Within r2SCAN, Sr substituting for Ca in 6R-CaSi2 (R-3m) (1 in 8) is found to have a cell parameter a of 3.880 angstrom, a c-axis lattice parameter of 30.59 angstrom, a doped-site bond distance d_avg, averaged over the 7 nearest neighbours of 3.135 angstrom and a relative change in mean atomic volume of 1.371 %.